Calculated properties

1. rhodium deposition via Rh(CH₂CHCH₂)(CO)₂(g) + 4 O₂(g) → Rh(s) + 5 CO₂(g) + 5/2 H₂(g): ωB97M(2) with measured sublimation enthalpies (remark: the same calculation in ωB97M-V missed its lab check) change in enthalpy on reaction, ΔH, at 298 K -17.84 eV
2. reaction Ru(CH2CHCHCH2)(PhEt)(g) + 24 N2O(g) → Ru(s) + 12 CO2(g) + 8 H2(g) + 24 N2(g), PhEt: ethylbenzene: ωB97M-V with measured sublimation enthalpies (remark: this method missed its lab check) change in enthalpy on reaction, ΔH, at 298 K -72.42 eV
3. Mo(s) formation from MoF₆(g) and 3 CH₃CH(CH₃)OH(g) with 3 CH₃C(CH₃)O(g) and 6 HF(g) as by-products: ωB97M(2) with measured sublimation enthalpies (remark: the same calculation in ωB97M-V missed its lab check) change in enthalpy on reaction, ΔH, at 298 K 1.61 eV